AuTe2Cl [#63] (DFT-r2SCAN optimised structure, a0 < c0 < b0) was studied in PBEsol (remark: without dispersion, so weakly bound layers or chains may lie too far apart; its Fermi surface is small, so slight doping could change this greatly), where its Fermi velocity averaged over the Fermi surface equals 4.96 ×10⁵ m/s.
NbTe4 [#124] (after r2SCAN structural relaxation) was studied in PBEsol (remark: without dispersion, so weakly bound layers or chains may lie too far apart), where its Fermi velocity averaged over the Fermi surface equals 4.41 ×10⁵ m/s.
Ti2Sn3 [#64] (DFT-r2SCAN optimised structure, a0 < c0 < b0) was studied in HSE06, where its Fermi velocity averaged over the Fermi surface equals 4.41 ×10⁵ m/s.
LaPd [#63] (DFT-r2SCAN optimised structure, a0 < c0 < b0) was studied in LAK, where its Fermi velocity averaged over the Fermi surface equals 5.76 ×10⁵ m/s.
Pd3Pb2As [#36] (r²SCAN geometry, cell setting with c < b < a) was studied in HSE06, where its Fermi velocity averaged over the Fermi surface equals 7.50 ×10⁵ m/s.
Hf2Co [#227] (after r2SCAN structural relaxation) was studied in LAK, where its Fermi velocity averaged over the Fermi surface equals 1.95 ×10⁵ m/s.
Within r2SCAN, LuNi4Sn [#216] (after r2SCAN structural relaxation) is found to have a Fermi velocity averaged over the Fermi surface of 2.93 ×10⁵ m/s.
β-TiCu3 (DFT-r2SCAN optimised structure, a0 < c0 < b0) was studied in HSE06, where its Fermi velocity averaged over the Fermi surface equals 4.19 ×10⁵ m/s.